Calculated properties

Compound; System; Theory; Remark; Basal-plane high-frequency permittivity ε∞,11, 3 ∥ c; Optical dielectric constant along the c-axis
wurtzite-structure Al0.67Sc0.33N with 16.7% of its cation sites occupied by La; (0001)-oriented film at +3% biaxial strain, single Al24Sc16La8N48 special quasirandom structure; r2SCAN; the same calculation in r2SCAN+rVV10 missed its lab check; 5.80; 5.99
wurtzite-structure ZnO with 25% of its cation sites occupied by Ca; (0001)-oriented film at +1% biaxial strain, single Zn36Ca12O48 special quasirandom structure; r2SCAN; the same calculation in r2SCAN+rVV10 missed its lab check; 3.92; 3.91
wz-Al0.75Sc0.25N with Ti and compensating vacancies on 18.8% and 6.25% of the cation lattice sites, respectively; relaxed lattice parameters and positions (zero stress), one Al24Sc12Ti9N48 SQS, no configurational averaging; r2SCAN+rVV10; this method missed its lab check; 5.73; 6.14
wurtzite-structure AlN containing 6.25 at.% magnesium and 2.08 at.% molybdenum relative to total cations; relaxed lattice parameters and positions (zero stress), one Al44Mg3MoN48 SQS, no configurational averaging; r2SCAN; the same calculation in r2SCAN+rVV10 missed its lab check; 4.41; 4.70